Calculated properties

At the B3LYP level, α-CsPbI3 (Pm-3m) (at 1 GPa) shows a theoretical lowest direct band-gap energy E_dir of 2.201 eV.

At the PBE0@PBE level, Ga2AlP3 (P3m1) (-1% uniaxial strain along [0001]) shows a theoretical lowest direct band-gap energy E_dir of 3.380 eV.